DFT results

r2SCAN run on AlFe₂Si in Pm3̄m, No. 221, (100) slab, Al₃Si termination above 4 Fe and, on the other side, 4 Fe termination above AlSi₃ finished: mean surface energy γ = 2.24 J/m^2, mean surface stress (f_xx + f_yy)/2 (tension positive) = 1.5 N/m
r2SCAN run on Ru5Si3 in Pbam, (041) surface, ending in Ru2Si over RuSi finished: workfunction = 4.83 eV
r2SCAN+rVV10 run on Ga0.111Al0.889Sb in F-43m, random alloy finished: ΔH_mix = 1.4 meV atom⁻¹, regular-solution interaction parameter = 0.029 eV per shared site, ρ_calc = 4.38 g cm⁻³, departure of the cell volume from Vegard's law (positive if larger) = 0.0 %
r2SCAN run on O₆Pt₃Zn in Cmmm, No. 65 finished: cell volume per atom = 11.2 Å^3/atom
r2SCAN run on antiperovskite Sc3InN in Pm-3m, (111) surface, ending in Sc3In over N finished: workfunction = 3.96 eV
r2SCAN run on LaRh₃Si₂ in P6/mmm, No. 191, (101̄0) slab, a half-occupied layer of LaRh termination above Si finished: surface energy per unit area = 1.94 J/m^2
r2SCAN with HSE06 band edges run on BiCa₂O₆V in Cmc2₁, No. 36, point defect Bi(Ca) finished: number of unpaired electrons in the +1 charge state = 0.00, number of unpaired electrons in the 0 charge state = 1, number of unpaired electrons in the -1 charge state = 0.00
r2SCAN run on rubidium hexafluorohafnate(IV) (Rb₂HfF₆) in P3̄m1, No. 164, (0001) slab, Rb termination above 3 F, from the bulk band edges finished: conduction band minimum below the vacuum level = 0.34 eV
r2SCAN run on MgAu2Ga in P63/mmc, (0001) surface, ending in half a plane of Mg over Au finished: mean of the two principal surface stresses (tension positive) = 0.5 N/m
r2SCAN run on La₃O₃Sb in C2/m, No. 12, (102̄) slab, 2 O termination above LaO, from the bulk band edges finished: conduction band minimum below the vacuum level = 2.00 eV
r2SCAN run on α-quartz silicon(IV) oxide in P3₂21, No. 154, Al(Si)-B(Si) complex finished: transition level ε(1−/2−) measured from the VBM = 2.82 eV
r2SCAN with HSE06 band edges run on silver tetrathioarsenate (Ag₃AsS₄) in Pmn2₁, No. 31, point defect Hᵢ finished: zero-phonon line for electron capture in charge state 0 = 0.89 eV, lattice relaxation energy for electron capture by the 0 charge state = 1.25 eV
r2SCAN run on ErNaS₂ in R3̄m, No. 166, excess electron self-trapped as a small polaron (remark: no self-trapped carrier was found) finished: self-trapping energy E_ST = 0.00 eV
r2SCAN run on Ba₄InIr₃O₁₂ in C2/m, No. 12 finished: cell volume per atom = 14.3 Å^3/atom
r2SCAN+rVV10 run on BaS₅Sn₂ in Pccn, No. 56, (001) slab, Ba termination above 3 S, from the bulk band edges finished: IP = 5.53 eV
r2SCAN+rVV10 run on Cd₂CuGaTe₄ in I4̄2m, No. 121, (001) slab, a half-occupied layer of Cd termination above 2 Te finished: calculated band gap at the surface = 0.80 eV
r2SCAN run on Ba₆O₈Zr in Fm3̄m, No. 225 finished: energy above the convex hull = 57 meV atom⁻¹, cohesive energy (E_coh) = 5.70 eV atom⁻¹, ρ_calc = 5.54 g cm⁻³
r2SCAN+rVV10 run on PdTe2 in Cmc21 finished: exfoliation energy per unit area = 32.7 meV/Å², energy of exfoliation = 152 meV atom⁻¹, monolayer ionization energy = 4.73 eV
r2SCAN run on ordered GaAs₀.₂₅P₀.₇₅ in P4̄3m, No. 215, (100) slab, a half-occupied layer of AsP termination above 2 Ga, from the bulk band edges finished: conduction band minimum below the vacuum level = 3.90 eV
r2SCAN run on titanium monosilicide (TiSi) in Cmcm, No. 63, (001) slab, TiSi termination above TiSi finished: Δz of surface Ti (positive away from the slab center) = -0.16 Å, Δz of surface Si (positive away from the slab center) = 0.13 Å
HSE06 run on CuCdVO4 in Cmcm, (111) surface, ending in half a plane of Cd over O, from the bulk band edges finished: conduction band minimum below the vacuum level = 3.38 eV
r2SCAN+U run on BaMn₂Nd₂O₇ in I4/mmm, No. 139, neutral point defect V(Mn), Mn-rich finished: formation energy E_f = 2.91 eV
r2SCAN run on Zr5BN4 in I4/m finished: NN Zr–N separation = 2.30 Å, NN Zr–B separation = 2.31 Å
r2SCAN run on AsCa₂O₁₂W₂Y in I4₁/a, No. 88, (103) slab, Ca₂YO₂ termination above O finished: surface energy per unit area = 0.91 J/m^2